Simulation summary

| Formula | Symmetry | Case | Functional | Remark | Work function [eV] |
|---|---|---|---|---|---|
| tetragonal Ru$_2$MgGe$_2$(100) surface | I4/mmm | 4.2 Å thick | PBEsol | - | 4.54 |
| AgInBi | F-43m | (110) surface, 12.0 Å film | PBEsol | - | 4.26 |
| monoclinic RuOsP$_4$(110) surface | P2/m | 7.5 Å thick | HLE17 | - | 5.85 |
| orthorhombic Co$_5$FeZr$_6$(010) surface | Cmmm | 13.3 Å thick | BEEF-vdW | doubtful | 4.09 |
| hexagonal Al$_3$FeTi$_2$(10$\bar{1}$0) surface | P6$_3$/mmc | 13.1 Å thick | r2SCAN | doubtful | 4.04 |
| CuYP | - | thin film exposing the (11$\bar{2}$0) face, ~8 Å thick, indexed on the ordered crystal's axes, outermost Cu replaced by Co | HSE06 | doubtful | 3.67 |
| tetragonal Pt$_3$Mo(100) surface | I4/mmm | 3.9 Å thick | HSE06 | doubtful | 5.59 |
| cubic InCaF$_6$(001) surface | Fm$\bar{3}$m | 17.2 Å thick | r2SCAN+D3(BJ) | - | 10.13 |
| orthorhombic Pt$_2$YLa(010) surface | Amm2 | 11.5 Å thick | HSE06 | - | 3.17 |
| monoclinic Zr$_6$C$_3$O$_2$(110) surface | C2/m | 14.1 Å thick | HSE06 | - | 3.20 |
| monoclinic Sn$_2$ZnSr(110) surface | P2$_1$/m | 9.8 Å thick | PBEsol | doubtful: the cells may differ in a second way, such as a distortion that only some of them made, so their differences needn't come from the stated change | 3.66 |
| cubic dizirconium carbide(001) surface | - | 7.0 Å thick | vdW-DF3-opt1 | - | 3.76 |
| Ni$_5$Pt$_6$Mo | - | thin film exposing the (001) face, ~11 Å thick ({110} of the parent tetragonal lattice), outermost Ni replaced by Co | optPBE-vdW | - | 5.28 |
| monoclinic Cu$_4$Ag$_3$(010) surface | Cm | 6.9 Å thick | r2SCAN | - | 4.18 |
| hexagonal magnesium silicide (Mg$_2$Si) | P$\bar{6}$2m | (10$\bar{1}$0) slab, 12.2 Å thick | rev-vdW-DF2 | - | 3.82 |
| Zr3RhCo2Ga3 | - | (10-10) film, about 12 Å thick (on the ordered crystal's own axes), with Fe for the outermost Co | PBEsol | - | 3.99 |
| monoclinic Mo$_6$W$_3$Nb(010) surface | P2$_1$/m | 8.9 Å thick | r2SCAN+SOC | - | 4.65 |
| cubic InZnAuSc(110) surface | F$\bar{4}$3m | 11.7 Å thick | optB88-vdW | - | 4.47 |
| Cr$_2$W | - | thin film exposing the (10$\bar{1}$0) face, thickness ~8 Å, Mo replacing the outermost Cr atoms | PBEsol | - | 4.49 |
| IrPtSi | F-43m | (110) surface, 11.9 Å film | vdW-DF | - | 5.00 |
| hexagonal RhMg$_2$Si(10$\bar{1}$0) surface | P6$_3$/mmc | 10.8 Å thick | rev-vdW-DF2 | - | 3.68 |
| LuNi | - | (010) film, about 8 Å thick, with Sc for the outermost Lu | PBEsol | - | 3.80 |
| Cr4Al | - | (110) film, about 9 Å thick ({310} on the underlying cubic axes), with V for the outermost Cr | r2SCAN | - | 3.81 |
| tetragonal V$_3$Te$_2$ | I4/mmm | 2D sheet, layer count 1 | HSE06+D3(BJ) | - | 4.07 |